Simulation summary

[DFT-r2SCAN] TlAuI₆ (space group C2/m), (100)-oriented surface, film 14.4 angstroms in thickness: surface energy = 0.2 J/m2